First-principles data

Crystal; System; Method; Remark; ΔEf w.r.t. 0.125 CaTiO3 + 0.875 CaZrO3 (both perovskite) [meV per formula unit]
perovskite-type CaTiO3 in which zirconium replaces 7 of the titanium atoms in 8 formula units; quasi-random site occupation (one cell), zero-stress geometry; DFT (LDA); not checked against measurements; 40.1